Computed values

Cu3SbS4 (Pmn21), Ru substituting for Sb, 1 in 4 | PET-MAD-S 1.6 (machine-learned potential) | substitution energy: 0.1 eV
KHI2 (I4/mcm), (100) surface, 3.9 Å film | DFT-LDA | surface energy: 0.2 J/m²